Computed values

Formula; Symmetry; Theory; Atomic volume [Å³ per atom]
Al3NPAs; P3m1; DFT-r2SCAN; 18